Sr2SbTeI5 (space group C2/m) / DFT-HSE06 / theoretical band gap 1.8 eV
Sr4ZnRe2O12 (space group R-3m) / DFT-HSE06 / theoretical band gap 3.3 eV
CsRbLi2Si4 (space group Imma) / DFT-r2SCAN / theoretical band gap 1.1 eV
LuAgCu4S4 (space group P21/c) / DFT-HSE06 / theoretical band gap 1.8 eV